Calculated properties

Task: estimate the LC-ωPBE-D3(BJ)/SMD//B3LYP-D4 result for the aqueous cleavage of the Si-N bond of Si(NH2)2(OH)-NH2 (a cluster model of silicon nitride) by F⁻ with NH4⁺ (3 further explicit waters, etchant at 1 mol/L, its parts already together, associative path) (remark: this method missed its lab check; ωB97M-V's Si-N barriers are far below those from measured etch rates).
Answer: Gibbs energy barrier at 25 °C (largest rise from the reactants or any minimum reached first) 34.1 kJ/mol and log10 of the Eyring rate per bond in s⁻¹ (25 °C, 1 mol/L of preassociated etchant) 6.8

Q: What does RPBE on r2SCAN geometries give for B substituting for Ti in amorphous TiB2 (mean over sites) (remark: not checked against measurements; a learned potential made the glass; some hops don't start from their lowest state; some hops differ from the host atom's; some hops end in hardly any well; only 2 sites gave a value; sites were chosen for an easy hop of the host's atom)?
A: The activation energy of the vacancy hop relative to Ti's own (barrier difference less binding) is -0.83 eV.

Task: estimate the r2SCAN+rVV10 on rescaled r2SCAN geometries result for a fluorine interstitial defect (F_{i}) in titanium silicide (Ti5Si3) in P63/mcm (most stable site, F next to 6 Ti, F taken from F2 gas) (remark: not checked against measurements).
Answer: solution energy (without zero-point energy) -4.37 eV and solution energy (with zero-point energy from r2SCAN) -4.36 eV

Task: estimate the r2SCAN ΔSCF on r2SCAN+rVV10 geometries result for a Si atom (bonded to 3 Cl and Si) of intact adsorbed Si2Cl6 on amorphous HfO2 bearing 6.7 OH groups per square nanometer (coverage 0.84 per nm²) (remark: not checked against measurements; one small patch, and a learned potential made the glass; at best metastable, as a reacted form is lower).
Answer: core-level Si 2p3/2 binding-energy shift (relative to Si bonded to 3 Cl and Si in gaseous Si2Cl6) -2.70 eV, initial-state part of the Si 2p3/2 shift (relative to Si bonded to 3 Cl and Si in gaseous Si2Cl6) -1.78 eV and final-state (screening) part of the Si 2p3/2 shift (relative to Si bonded to 3 Cl and Si in gaseous Si2Cl6) -0.92 eV

Task: estimate the hybrid DFT (HSE06) result for N on O's site next to interstitial F in monoclinic ZrO2 in P21/c (charge -1, spin 1/2, on the O site with 3 Zr at a mean 2.09 Å, about C1 symmetry, nucleus: Zr with 7 O at 2.05 to 2.29 Å, 4.4 Å from the atom with the most spin) (remark: this charge is never the stable one).
Answer: quadrupole coupling eQVzz/h of ⁹¹Zr -29.6 MHz, field-gradient asymmetry η 0.46, net spin on the atom (in its Voronoi cell) 0.004 electrons, net s spin on the atom (in its PAW sphere) 0.001 electrons, net p spin on the atom (in its PAW sphere) 0.001 electrons and net d spin on the atom (in its PAW sphere) 0.003 electrons

Task: estimate the HSE06 ΔSCF on r2SCAN+rVV10 geometries result for a C atom (in a molecule with no bond to the surface; bonded to 3 C) of intact adsorbed benzaldehyde on hydroxylated alpha-phase Al2O3 (0001) with 15.3 × 10¹⁴ bridging OH groups per cm² (coverage 0.73 per nm²) (remark: not checked against measurements; less sure, as electrons probably drifted into a level that the hole pulls down).
Answer: core-level C 1s binding-energy shift (relative to C bonded to 3 C in gaseous benzaldehyde) -1.01 eV

Task: estimate the DFT (r2SCAN) result for a Ga atom (bonded to 4 O; 4.00 Å from the defect) at an O vacancy with one H 2.8 Å away (charge -1; as H on metal; the missing O was bonded to 2 Ga and 1 Zn; the metals nearest to the vacant site are Ga at 1.5 Å, Zn at 1.9 Å, Ga at 2.1 Å, Zn at 3.3 Å and Ga at 3.4 Å) in amorphous Ga-Zn oxide (Ga:Zn = 1:1) (remark: not checked against measurements; a learned potential made the glass; metals trap two of the electrons; without the cell's charged background, about 0.2 eV higher per unit of positive charge; with the core hole its sign may differ).
Answer: initial-state Ga 1s binding-energy shift (relative to its element's mean in the defect-free film) 0.04 eV and initial-state Ga 1s binding-energy shift (relative to the same atom without the defect) -0.32 eV

Q: What does DD-r2SCAN give for iron on the yttrium site (Fe_{Y}) in cubic Y2O3 in Ia-3 (on the Y site with 6 O neighbours at a mean 2.28 Å, net spin 4 μB at charge +1 and 5 μB at charge 0) (remark: such values missed their lab check)?
A: The vertical emission energy if radiative (electron capture at charge +1) is 4.29 eV and the vertical photoionization energy (electron release from charge 0) is 6.58 eV.

Task: estimate the DD-r2SCAN result for arsenic on the germanium site paired with silicon on the germanium site (As_{Ge}–Si_{Ge}) in tetragonal GeO2 (in its lowest form at each charge) (remark: its two charges lie on unlike sites or axes; not checked against measurements).
Answer: transition level above valence band (+1/-1) 4.48 eV, pressure coefficient of the transition level's height above the valence band (+1/-1) 34 meV/GPa and pressure coefficient of the transition level's depth below the conduction band (+1/-1) 18 meV/GPa

Q: What does DFT (r2SCAN) give for interstitial O near the interface of amorphous Al2O3 on bixbyite In2O3(001) (0.0 Å into the amorphous Al2O3 from interface 2, bonded to 2 Al + 1 O at charge +2, bonded to 4 In at charge -2, Fermi level at the VBM of bixbyite In2O3, against O2 molecules) (remark: one site in one model; the defect moves or rebonds away from this site; not checked against measurements)?
A: The formation energy (charge -2) is 4.81 eV.

Q: What does ωB97M-V/SMD//B3LYP-D4 give for aqueous-phase scission of the tin–oxygen bond in Sn(OH)3-OSn(OH)3 (a molecular model for SnO2) by the F⁻ ion (6 further explicit waters, etchant at 1 mol/L, a path on which the metal first binds the new group) (remark: this method missed its lab check; rough, as its top isn't a saddle; the metal has fewer neighbors than in many solids, so may react far more easily than its film; the metal may hold too few waters; ωB97M-V's barriers on metals are below measured ones; forms with a further bridge, which can be much lower, were left out)?
A: The Gibbs energy barrier at 25 °C (largest rise from the reactants or any minimum reached first) is 46.1 kJ/mol and the log10 of the Eyring rate per bond in s⁻¹ (25 °C, 1 mol/L of etchant) is 4.7.

Task: estimate the DFT (r2SCAN) result for an O atom (bonded to 1 In and 3 Zn; 3.06 Å from the defect) at an O vacancy holding one H (charge -1; as H on metal; the missing O was bonded to 1 In and 3 Zn; nearest metals Zn at 1.5 Å, Zn at 1.9 Å, In at 2.2 Å, Zn at 2.7 Å and Zn at 2.9 Å) in amorphous In-Zn mixed oxide with a molar In-to-Zn ratio of 1:3 (remark: not checked against measurements; a learned potential made the glass; it may ionize in a larger cell; metals trap two of the electrons, and in HSE06 such forms are almost never as stable as charge +1; without the cell's charged background, about 0.2 eV higher per unit of positive charge; with the core hole its sign may differ).
Answer: initial-state O 1s binding-energy shift (relative to its element's mean in the defect-free film) -0.16 eV and initial-state O 1s binding-energy shift (relative to the same atom without the defect) -0.12 eV

Task: estimate the hybrid DFT (HSE06) result for copper on the zinc site paired with lithium on the zinc site (Cu_{Zn}–Li_{Zn}) in wurtzite ZnO in P63mc (charge -1, spin 1/2, about Cs symmetry, nucleus: Zn with 4 O at 1.94 to 1.99 Å, 3.13 Å from the atom with the most spin, mean of 2 alike) (remark: the isotropic part lacks core polarization).
Answer: isotropic ⁶⁷Zn hyperfine coupling a -2.85 MHz and axial ⁶⁷Zn hyperfine coupling b (A∥ = a + 2b) -0.32 MHz

Q: What does DFT (PBEsol) give for randomly placed Sn atoms on Ru sites in Ru in P63/mmc (6.2 per 100 lattice sites)?
A: The typical distance from Sn to the nearest Sn is 3.61 Å, the typical distance from Sn to the nearest Ru is 2.67 Å and the typical distance from Ru to the nearest Ru is 2.59 Å.

Q: What does rev-vdW-DF2 give for the band of the N-C stretch of CH3 bonded to N (mixed with the N-C stretch of CH2 bonded to C and N; rock of CH3 bonded to N; the higher in wavenumber of 2 such; one mode per cell) at the reacting site after the step Hf(NEtMe)4 → Hf(NEtMe)3* + NEtMe* on adsorbate-free Si(100) with tilted dimers in a p(2×2) arrangement (1.2 nm² cell) (remark: the product may have lower forms)?
A: The harmonic wavenumber is 1144 cm-1.

Q: What does RPBE + harmonic transition-state theory on rescaled rev-vdW-DF2 geometries and vibrations give for sulfur ingress at the (110) face of niobium (1.6 S atoms/nm², from its most stable site on the surface to that up to 2.15 Å deep) (remark: not checked against measurements)?
A: The log10 of the rate constant in s⁻¹ (200 °C) is -17.0, the log10 of the rate constant in s⁻¹ (300 °C) is -11.9 and the log10 of the rate constant in s⁻¹ (400 °C) is -8.3.

Q: What does r2SCAN+rVV10 give for the band of the symmetric N-C stretch of CH3 bonded to N (4 modes per cell) at the reacting site after the step Hf(NMe2)4 → Hf(NMe2)3* + NMe2* on bare Ir(111) (1.0 nm² cell) (remark: such values missed their lab check in r2SCAN+rVV10; the product may have lower forms)?
A: The harmonic wavenumber (intensity-weighted mean) is 959 cm-1 and the harmonic wavenumber with D in place of H is 833 cm-1.

Task: estimate the DFT (r2SCAN) result for the pair formed by an off-center O_Ni substitutional defect and an interstitial H atom in Ni-Al compound NiAl in Pm-3m (CsCl type structure, 108-site supercell, 2.47 Å apart, sharing 2 host neighbours, H beside 2 Ni and 2 Al, O beside 4 Al and 1 Ni) (remark: not checked against measurements; the lone H has another site of nearly the same energy; may include binding to the vacancy beside O).
Answer: binding energy (positive if they attract) 0.116 eV

Q: What does rev-vdW-DF2 give for an ordered monolayer of the thiol C10H5F17S (R-SH → RS* + H*, R = 1H,1H,2H,2H-perfluorodecyl, H* on a surface anion) on pristine MgO(100) (3.25 molecules per nm², 2 per cell) (remark: protons moved, so the layer isn't quite the equation's product)?
A: The number of gauche bonds in the tails is 0 per cell, the mean number of bonds to the surface is 1 per molecule and the mean bond length from the molecule's S to the surface's Mg is 2.70 Å.

Task: estimate the DFT (r2SCAN) result for V_O–H complex near the a-HfO2/a-Al2O3 interface (0.1 Å into the amorphous Al2O3 from interface 1) (remark: one site in one model; the defect moves or rebonds away from this site; a lower structure may be missing; the passivant doesn't stay bonded at the defect; a nearby site is lower; a lower state of another sort isn't counted; includes a wider rearrangement of the stack; not checked against measurements).
Answer: binding energy (positive if bound) relative to a free H atom (charge +2 before and after) -0.16 eV

Q: What does binary-encounter-Bethe (BEB) theory on G0W0 levels//ωB97X-D3(BJ) give for gaseous CaF2 (name: calcium difluoride) (remark: not checked against measurements)?
A: The total electron-impact ionization cross section at 200 eV is 4.82 Å², the total electron-impact ionization cross section at 500 eV is 3.07 Å² and the total electron-impact ionization cross section at 1000 eV is 1.92 Å².

Q: What does r2SCAN on HSE06 geometries give for Ca on Ga's site next to Cd on Ga's site in wurtzite GaN in P63mc (charge +1, spin 3/2, about C1 symmetry, nucleus: Cd with 4 N at 2.12 to 2.17 Å, part of the defect, 4.01 Å from the atom with the most spin) (remark: a state with opposed spins is lower; the ground state is unsure; the isotropic part lacks core polarization)?
A: The isotropic ¹¹¹Cd hyperfine coupling a is 160 MHz and the axial ¹¹¹Cd hyperfine coupling b (A∥ = a + 2b) is -4.18 MHz.

Task: estimate the rev-vdW-DF2 on r2SCAN+rVV10 geometries result for the reaction In-O + HCl → In-Cl + H-O of one molecule with one In-O bond in amorphous phase of InGaZnO4 (at one 2.09 Å bond picked as typical, with the attacked In bonded to 5 O, and the leaving O to 1 Ga, 1 Zn and 1 In at angles of 102° and 137° to the bond) (remark: the same calculation in r2SCAN+rVV10 missed its lab check on reaction energies; a learned potential made the glass; other bonds change too; the search is unsure in glasses with a metal; the molecule falls apart with no barrier; the attacked bond doesn't fully break).
Answer: reaction energy (from the free gas and the empty glass, negative if favourable) 1.21 eV

Task: estimate the ωB97M-V//ωB97X-D3(BJ) result for gaseous WBr6 (name: tungsten hexabromide) (remark: not checked against measurements; unsure, as CCSD(T) disagrees).
Answer: vertical electron affinity 4.40 eV and anion vertical detachment energy 4.63 eV